DFT results

Li2AcBS4 (No. 121), (100) surface, 6.3 Å film; DFT-HSE06; electron affinity: 3.70 eV
ZnSb2 (No. 96), (001) surface, 10.5 Å film; DFT-r2SCAN; electron affinity: 3.64 eV
NiF3 (nickel(III) fluoride) (No. 148), (11-20) surface, 12.0 Å film; HISS; electron affinity: 8.87 eV
BaAg2SiSe2Te2 (No. 5), (100) surface, 3.7 Å film; DFT-HSE06; electron affinity: 3.28 eV